Calculated properties

## HfO2(-111) (monoclinic, hydroxylated, terminal OH 2.3/nm², bridging OH 2.3/nm²), reaction O-H* + MoO2Cl2 → O-MoO2Cl* + HCl at a full inhibitor layer of butanethiol (bound by BuSH + OH* → C4H9S* + H2O; 3.8 per nm²), less one molecule per cell,, 1.31 nm² cell, gas at 10 Pa
transition-state theory on HSE06-D3(BJ)//r2SCAN+rVV10 results
remark: not checked against measurements; from a constrained structure, not a true saddle; with estimated vibrations
log10 of the site-normalized net reaction rate in s⁻¹ at 250 °C, with competing channels neglected: -2.5
log10 of the site-normalized net reaction rate in s⁻¹ at 400 °C, with competing channels neglected: 1.4
log10 of the site-normalized net reaction rate in s⁻¹ at 550 °C, with competing channels neglected: 3.1

## bare W(110), reaction Hf(NMe2)4 → C8H23HfN4* + H* (by C-H scission; Hf(NMe2)4 = tetrakis(dimethylamido)hafnium) at a full inhibitor layer of dichlorodimethylsilane (bound by SiMe2Cl2 → SiC2H6* + 2 Cl*; 2.0 per nm²), 1.48 nm² cell, gas at 10 Pa
transition-state theory on rev-vdW-DF2//r2SCAN+rVV10 results
remark: not checked against measurements; assumes that the H is carried off; the inhibitors move aside, over an unknown barrier; with estimated vibrations
log10 of the site-normalized net reaction rate in s⁻¹ at 150 °C, with competing channels neglected: -4.3
log10 of the site-normalized net reaction rate in s⁻¹ at 250 °C, with competing channels neglected: -4.7
log10 of the site-normalized net reaction rate in s⁻¹ at 350 °C, with competing channels neglected: -5.0

## clean (100) surface of copper, reaction [C6H6N]* + Hf(NMe2)4 → NMe2* + [C6H6N]Hf(NMe2)3 (Hf(NMe2)4 = tetrakis(dimethylamido)hafnium) at a full inhibitor layer of aniline (bound by aniline → C6H6N* + ½ H2; 3.9 per nm²), 1.01 nm² cell, gas at 10 Pa
transition-state theory on r2SCAN+rVV10 results
remark: not checked against measurements; a surface atom is drawn up, over an unknown barrier; an inhibitor lifts off the surface, over an unknown barrier; an unconfirmed saddle; the separated products may be too high; with estimated vibrations
log10 of the site-normalized net reaction rate in s⁻¹ at 150 °C, with competing channels neglected: -29.6
log10 of the site-normalized net reaction rate in s⁻¹ at 250 °C, with competing channels neglected: -23.4
log10 of the site-normalized net reaction rate in s⁻¹ at 350 °C, with competing channels neglected: -19.3

## amorphous SiO2 with 4.1 OH per nm², reaction O-H* + HfCl4 → O-HfCl3* + HCl at a full inhibitor layer of (tert-butyl)(dimethylamino)dimethylsilane (bound by SiMe2(tBu)(NMe2) + H* → SiC6H15* + C2H7N; 2.1 per nm²), 1.45 nm² cell, gas at 10 Pa
transition-state theory on ωB97M-V//r2SCAN+rVV10 results
remark: not checked against measurements; one patch of a glass that a learned potential made; the slab has a lower form; with estimated vibrations
log10 of the site-normalized net reaction rate in s⁻¹ at 150 °C, with competing channels neglected: 0.1
log10 of the site-normalized net reaction rate in s⁻¹ at 250 °C, with competing channels neglected: -0.1
log10 of the site-normalized net reaction rate in s⁻¹ at 350 °C, with competing channels neglected: -0.2

## clean (111) surface of iridium, reaction HfCl4 → HfCl3* + Cl* at a full inhibitor layer of butanethiol (bound by BuSH → C4H9S* + ½ H2; 5.7 per nm²), less one molecule per cell,, 1.59 nm² cell, gas at 10 Pa
transition-state theory on r2SCAN+rVV10 results
remark: not checked against measurements; the product can fall back, so it assumes a further step that takes 1 s; with estimated vibrations
log10 of the site-normalized net reaction rate in s⁻¹ at 150 °C, with competing channels neglected: -5.3
log10 of the site-normalized net reaction rate in s⁻¹ at 250 °C, with competing channels neglected: -6.6
log10 of the site-normalized net reaction rate in s⁻¹ at 350 °C, with competing channels neglected: -7.6

## clean (100)-oriented TiN surface, reaction [C6H6N]* + Si2Cl6 → Cl* + [C6H6N]Si(SiCl3)Cl2 at a full inhibitor layer of aniline (bound by aniline → C6H6N* + ½ H2; 4.5 per nm²), 1.78 nm² cell, gas at 10 Pa
transition-state theory on r2SCAN+rVV10 results
remark: not checked against measurements; a higher saddle may lie on the way; its electronic state is in doubt; other bonds change too; with estimated vibrations
log10 of the site-normalized net reaction rate in s⁻¹ at 250 °C, with competing channels neglected: -22.7
log10 of the site-normalized net reaction rate in s⁻¹ at 400 °C, with competing channels neglected: -18.0
log10 of the site-normalized net reaction rate in s⁻¹ at 550 °C, with competing channels neglected: -14.9

## clean (0001) surface of ruthenium, reaction Hf(MeCp)2Me2 → C14H19Hf* + H* (by C-H scission; Hf(MeCp)2Me2 = dimethylbis(methylcyclopentadienyl)hafnium), 1.57 nm² cell, gas at 10 Pa
transition-state theory on optB88-vdW//r2SCAN+rVV10 results
remark: r2SCAN+rVV10 missed its lab check on sticking probabilities; a higher saddle may lie on the way; a lower path may exist; assumes that the H is carried off; the adsorbed molecule has a nearly broken bond; with estimated vibrations
log10 of the site-normalized net reaction rate in s⁻¹ at 150 °C, with competing channels neglected: 4.1
log10 of the site-normalized net reaction rate in s⁻¹ at 250 °C, with competing channels neglected: 4.1
log10 of the site-normalized net reaction rate in s⁻¹ at 350 °C, with competing channels neglected: 4.0
log10 of the site-normalized net reaction rate in s⁻¹ at 450 °C, with competing channels neglected: 4.0

## silicon (100)-(2×1) surface in which every dimer carries one OH group and one hydrogen atom (OH always on the same side of the row), reaction O-H* + HfCp(NMe2)3 → O-Hf(NMe2)3* + CpH (HfCp(NMe2)3 = (cyclopentadienyl)tris(dimethylamido)hafnium), 1.18 nm² cell, gas at 10 Pa
transition-state theory on HSE06-D3(BJ)//r2SCAN+rVV10 results
remark: r2SCAN+rVV10 missed its lab check on sticking probabilities; a higher saddle may lie on the way; a lower path may exist; with estimated vibrations
log10 of the site-normalized net reaction rate in s⁻¹ at 150 °C, with competing channels neglected: -4.1
log10 of the site-normalized net reaction rate in s⁻¹ at 250 °C, with competing channels neglected: -3.9
log10 of the site-normalized net reaction rate in s⁻¹ at 350 °C, with competing channels neglected: -3.8
log10 of the site-normalized net reaction rate in s⁻¹ at 450 °C, with competing channels neglected: -3.6

## amorphous Al2O3 with 7.2 OH per nm², reaction MoCl5 → MoCl4* + Cl* at a full inhibitor layer of benzoic acid (bound by PhCOOH + OH* → C7H5O2* + H2O; 4.5 per nm²), less one molecule per cell,, 1.11 nm² cell, gas at 10 Pa
transition-state theory on optB88-vdW//r2SCAN+rVV10 results
remark: not checked against measurements; a product has no bond to the surface, and might desorb; a surface atom is drawn up, over an unknown barrier; from a constrained structure, not a true saddle; one patch of a glass that a learned potential made; the product can fall back, so it assumes a further step that takes 1 s; the slab has a lower form; with estimated vibrations
log10 of the site-normalized net reaction rate in s⁻¹ at 250 °C, with competing channels neglected: -5.8
log10 of the site-normalized net reaction rate in s⁻¹ at 400 °C, with competing channels neglected: -6.0
log10 of the site-normalized net reaction rate in s⁻¹ at 550 °C, with competing channels neglected: -7.3

## hydroxylated hexagonal La2O3(0001), with 10.0 OH per nm², reaction Ru(dmbd)(CO)3 → Ru(dmbd)(CO)2* + CO (Ru(dmbd)(CO)3 = tricarbonyl(2,3-dimethylbutadiene)ruthenium), 1.20 nm² cell, gas at 10 Pa
transition-state theory on rev-vdW-DF2//r2SCAN+rVV10 results
remark: this method missed its lab check on sticking probabilities; a lower path may exist; the slab has a lower form; the surface has many forms, and lower ones may exist
log10 of the site-normalized net reaction rate in s⁻¹ at 150 °C, with competing channels neglected: -11.3
log10 of the site-normalized net reaction rate in s⁻¹ at 250 °C, with competing channels neglected: -9.4
log10 of the site-normalized net reaction rate in s⁻¹ at 350 °C, with competing channels neglected: -8.2
log10 of the site-normalized net reaction rate in s⁻¹ at 450 °C, with competing channels neglected: -7.2

## wurtzite ZnO(0001) surface hydroxylated with 5.6 OH/nm² at bridging sites, reaction Mo(CO)6 → Mo(CO)5* + CO, 1.08 nm² cell, gas at 10 Pa
transition-state theory on ωB97M-V//r2SCAN+rVV10 results
remark: r2SCAN+rVV10 missed its lab check on sticking probabilities; the polar slab has an unscreened field
log10 of the site-normalized net reaction rate in s⁻¹ at 150 °C, with competing channels neglected: -6.0
log10 of the site-normalized net reaction rate in s⁻¹ at 250 °C, with competing channels neglected: -4.8
log10 of the site-normalized net reaction rate in s⁻¹ at 350 °C, with competing channels neglected: -4.0
log10 of the site-normalized net reaction rate in s⁻¹ at 450 °C, with competing channels neglected: -3.4

## clean (0001) surface of cobalt, reaction MoO2Cl2 → MoOCl2* + O* at a full inhibitor layer of butylphosphonic acid (bound by BuPO3H2 → PC4H10O3* + ½ H2; 5.4 per nm²), less one molecule per cell,, 1.47 nm² cell, gas at 10 Pa
transition-state theory on rev-vdW-DF2//r2SCAN+rVV10 results
remark: not checked against measurements; from a constrained structure, not a true saddle; the inhibitors move aside, over an unknown barrier; the product can fall back, so it assumes a further step that takes 1 s; the top may be a constrained point on the way into the layer; with estimated vibrations
log10 of the site-normalized net reaction rate in s⁻¹ at 250 °C, with competing channels neglected: -7.7
log10 of the site-normalized net reaction rate in s⁻¹ at 400 °C, with competing channels neglected: -9.0
log10 of the site-normalized net reaction rate in s⁻¹ at 550 °C, with competing channels neglected: -9.7